## aluminum vanadium oxide (Al₂VO₅) (C2/c, monoclinic)
r²SCAN+U+rVV10 results
B0: 236 GPa